adsorbed In6 cluster on an α-cristobalite SiO₂(101) slab with areal densities of 2.4 nm⁻² for OSi(CH3)3 and 2.4 nm⁻² for OH, no reaction with the surface / HSE06+D3(BJ)//r²SCAN+rVV10 (remark: the same calculation in r2SCAN+rVV10 missed its lab check; may include a change of the surface itself) / total energy difference, heaped or upright configuration minus flat-lying configuration -0.65 eV